Calculated properties

Formula	Theory	Remark	Enthalpy of the singlet transition state for step 1 of 2 relative to the separated reactants at 298 K [kJ mol⁻¹]
gas-phase reaction Rh(CH2CHCH2)(CO)2 + PH3 → Rh(PH2)(CO)2 + CH3CHCH2	ωB97M-V//ωB97X-D3(BJ)	this method missed its lab check on activation energies	44.8